Crystal & Case & Theory & Remark & Shortest N-Ir distance (adsorbate N, surface Ir) [angstrom] & d(N–H) in the adsorbate [angstrom] \\
\hline
NH$_2$ adsorbed on Ir(111) with an Cl precoverage of 7.8 nm⁻² & periodic surface cell of 1.03 square nanometres & rev-vdW-DF2 & the layer rearranges into a higher form than its reference, and a lower one may exist; the search may have missed a lower arrangement of the layer & 2.03 & 1.03 \\